amorphous SiO2 with 4.1 OH per nm², C atom (in C2H6ClSi; bonded to 3 H and Si; one of 2 alike) of the adsorbed product of the step O-H* + SiMe3Cl → O-SiMe2Cl* + CH4, coverage 0.69 per nm² by HSE06 ΔSCF on r2SCAN+rVV10 geometries (remark: not checked against measurements; one small patch, and a learned potential made the glass; the surface is metastable, as it has a lower form; the product may have lower forms) => C 1s core-level shift with respect to C bound to 3 H and Si in gaseous trimethylchlorosilane 0.03 eV